Computed values

According to DD-RSH-CAM, Cr incorporated on the Cd sublattice (Cr_Cd) in CdMg3Te4 (space group P-43m, no. 215) (an ordered alloy) has a distance from the Cr atom to its nearest neighbour, Te (charge +1) of 2.70 Å, a displacement of the Cr atom from the lattice site (charge +1) of 0.12 Å, a distance from the Cr atom to its nearest neighbour, Te (charge 0) of 2.80 Å, a displacement of the Cr atom from the lattice site (charge 0) of 0.02 Å, a distance from the Cr atom to its nearest neighbour, Te (charge -1) of 2.82 Å and a displacement of the Cr atom from the lattice site (charge -1) of 0.03 Å.